First-principles data

PET-MAD, in a cluster expansion on structures that the potential relaxed and DFT didn't gives TlBi₃In₇SbS₁₈ (Pm) (pair: In Tl) a chemical ordering energy from a cluster expansion fitted to a machine-learning potential of -3 meV per atom.